First-principles data

With LAK on r2SCAN geometries, we obtain for an O atom (bonded to 4 In; 3.31 Å from the defect) at interstitial H (charge +1; as a hydroxyl; nearest metals In at 2.6 Å, In at 2.7 Å, In at 2.8 Å, In at 2.9 Å and In at 3.0 Å) in amorphous In-Zn oxide (In:Zn = 5:1) (remark: such values missed their lab check; a learned potential made the glass; the sign means little, as η is near 1) a nuclear quadrupole coupling constant C_Q of ¹⁷O of 2.19 MHz. With HSE06 on r2SCAN geometries, we obtain for an O atom (neighbours Ga at 1.85 Å (which has 4 O), In at 2.10 Å (5 O), In at 2.30 Å (5 O); 2.93 Å from the defect) at an O vacancy holding one H (charge -1; as H on metal; the missing O was bonded to 2 In and 2 Ga; nearest metals In at 1.9 Å, Ga at 2.1 Å, In at 2.2 Å, Ga at 2.3 Å and Ga at 3.4 Å) in a-In-Ga-O (cation ratio In:Ga = 2:1) (remark: such values missed their lab check; a learned potential made the glass; it may ionize in a larger cell; metals trap two of the electrons, and in HSE06 such forms are almost never as stable as charge +1; includes a lasting rearrangement of the glass) a nuclear quadrupole coupling constant C_Q of ¹⁷O of 5.20 MHz and an EFG asymmetry parameter η of 0.41. Calculations on an O atom (bonded to 1 In and 3 Zn; 3.74 Å from the defect) at an O vacancy (charge 0; the missing O was bonded to 2 In and 2 Zn; nearest metals In at 1.7 Å, Zn at 1.9 Å, Zn at 2.1 Å, In at 2.9 Å and Zn at 3.2 Å) in a-In-Zn-O (cation ratio In:Zn = 1:5) with HSE06 on r2SCAN geometries (remark: such values missed their lab check; a learned potential made the glass; it may ionize in a larger cell) yield a nuclear quadrupole coupling constant C_Q of ¹⁷O of 2.67 MHz. With r²SCAN, we obtain for an O atom (bonded to 2 In, 1 Ga and 1 Zn; 2.94 Å from the defect) at interstitial H (charge -1; as a hydroxyl; nearest metals Zn at 2.2 Å, Zn at 2.4 Å, Zn at 2.5 Å, In at 3.0 Å and In at 3.1 Å) in In-Ga-Zn oxide (amorphous, 3:2:1 metal atomic ratio) (remark: such values missed their lab check; a learned potential made the glass; the structure isn't a minimum in HSE06; it may ionize in a larger cell; metals trap two of the electrons, and in HSE06 such forms are almost never as stable as charge +1) a nuclear quadrupole coupling constant C_Q of ¹⁷O of -3.16 MHz and an EFG asymmetry parameter η of 0.37. Calculations on an O atom (of a hydroxyl; neighbours Ga at 1.90 Å (which has 5 O), Zn at 2.02 Å (4 O); H at 0.973 Å; 0.97 Å from the defect) at interstitial H (charge +1; as a hydroxyl; nearest metals Ga at 2.4 Å, Ga at 2.4 Å, Zn at 2.5 Å, Zn at 2.6 Å and Zn at 2.9 Å) in a-Ga-Zn-O (cation ratio Ga:Zn = 1:1) with HSE06 on r2SCAN geometries (remark: such values missed their lab check; a learned potential made the glass) yield a nuclear quadrupole coupling constant C_Q of ¹⁷O of -5.61 MHz and an EFG asymmetry parameter η of 0.88. With LAK on r2SCAN geometries, we obtain for an O atom (bonded to 3 In and 1 Zn; to 2 In and 1 Zn without the defect; 3.04 Å from the defect) at interstitial H (charge -1; as a hydroxyl; nearest metals Ga at 2.3 Å, In at 2.8 Å, In at 2.8 Å, In at 2.9 Å and Ga at 2.9 Å) in amorphous In-Ga-Zn oxide (In:Ga:Zn = 2:3:1) (remark: such values missed their lab check; a learned potential made the glass; metals trap two of the electrons, and in HSE06 such forms are almost never as stable as charge +1; includes a lasting rearrangement of the glass) a nuclear quadrupole coupling constant C_Q of ¹⁷O of 1.93 MHz. With HSE06 on r2SCAN geometries, we obtain for an O atom (neighbours Ga at 1.81 Å (which has 4 O), Zn at 1.92 Å (4 O), Zn at 1.97 Å (4 O); 2.63 Å from the defect) at an O vacancy (charge +2; the missing O was bonded to 2 Ga and 2 Zn; nearest metals Ga at 2.0 Å, Zn at 2.4 Å, Ga at 2.8 Å, Zn at 2.9 Å and Zn at 3.3 Å) in In-Ga-Zn oxide (amorphous, 1:4:1 metal atomic ratio) (remark: such values missed their lab check; a learned potential made the glass; the sign means little, as η is near 1) a nuclear quadrupole coupling constant C_Q of ¹⁷O of -3.05 MHz and an EFG asymmetry parameter η of 0.90. Calculations on an O atom (bonded to 3 Ga at 1.85 to 1.89 Å) (the higher in coupling of 2 such) in Ga<sub>2</sub>O<sub>3</sub> in the amorphous phase (defect-free, quenched sample 8) with HSE06 on r2SCAN geometries (remark: such values missed their lab check; a learned potential made the glass) yield a nuclear quadrupole coupling constant C_Q of ¹⁷O of 6.60 MHz. Calculations on an O atom (bonded to 1 In, 1 Ga and 2 Zn; 3.70 Å from the defect) at an O vacancy with two H 3.6 and 3.9 Å away (charge +2; as one H on metal and a hydroxyl; the missing O was bonded to 1 In and 3 Zn; the metals nearest to the vacant site are Zn at 1.7 Å, Zn at 2.2 Å, Zn at 2.2 Å, In at 2.5 Å and Zn at 3.0 Å) in In-Ga-Zn oxide (amorphous, 2:1:3 metal atomic ratio) with LAK on r2SCAN geometries (remark: such values missed their lab check; a learned potential made the glass) yield a nuclear quadrupole coupling constant C_Q of ¹⁷O of -3.05 MHz. With LAK on r2SCAN geometries, we obtain for an O atom (of a hydroxyl; neighbours Zn at 2.02 Å (which has 4 O), In at 2.15 Å (6 O), In at 2.26 Å (6 O); H at 1.003 Å; 1.0 Å from the defect) at interstitial H (charge +1; as a hydroxyl; nearest metals Zn at 2.2 Å, Zn at 2.5 Å, In at 2.6 Å, In at 2.6 Å and In at 2.8 Å) in a-In-Zn-O (cation ratio In:Zn = 1:2) (remark: such values missed their lab check; a learned potential made the glass) a nuclear quadrupole coupling constant C_Q of ¹⁷O of -4.58 MHz and an EFG asymmetry parameter η of 0.32. With HSE06 on r2SCAN geometries, we obtain for an O atom (bonded to 3 Ga; to 4 Ga without the defect; 2.25 Å from the defect) at an O vacancy (charge +2; the missing O was bonded to 3 Ga; nearest metals Ga at 2.0 Å, Ga at 2.1 Å, Ga at 2.7 Å, Ga at 2.7 Å and Zn at 3.2 Å) in a-Ga-Zn-O (cation ratio Ga:Zn = 5:1) (remark: such values missed their lab check; a learned potential made the glass) a nuclear quadrupole coupling constant C_Q of ¹⁷O of 5.32 MHz. With LAK on r2SCAN geometries, we obtain for an O atom (bonded to 1 In and 2 Ga; 3.89 Å from the defect) at interstitial H (charge +1; as a hydroxyl; nearest metals Ga at 2.4 Å, Ga at 2.6 Å, Ga at 2.7 Å, In at 2.8 Å and In at 2.9 Å) in a-In-Ga-O (cation ratio In:Ga = 1:5) (remark: such values missed their lab check; a learned potential made the glass) a nuclear quadrupole coupling constant C_Q of ¹⁷O of 5.60 MHz.